First-principles data

At the r2SCAN+rVV10 level, ScCa2AsS2 [P3m1] shows a theoretical density of 3.34 g/cc, a formation energy with respect to competing phases of 33 meV atom⁻¹, a cohesive energy per atom of 5.13 eV per atom and a density of states at the Fermi level of 0.08 per eV per atom. According to DFT (r2SCAN), CuYCaO3 [P2_1/c] has a theoretical density of 4.47 g/cc and a cohesive energy per atom of 5.89 eV per atom.